BaCoSiO$_{6}$ (#149) by r2SCAN (remark: not the ground state) → lowest ω$_{opt}$(Γ) (< 0 if imaginary) 94.85 1/cm
Mg$_{3}$Zn$_{2}$HgS$_{6}$ (#156) by PET-OMat-S (machine-learned potential) → lowest ω$_{opt}$(Γ) (< 0 if imaginary) 27.17 1/cm
Sr$_{2}$La$_{2}$O$_{2}$Te$_{3}$ (#12) by SevenNet-l3i5 (machine-learned potential) → lowest ω$_{opt}$(Γ) (< 0 if imaginary) 50.20 1/cm
Y4C3 (I-43d) by PBEsol → lowest ω$_{opt}$(Γ) (< 0 if imaginary) 67.23 1/cm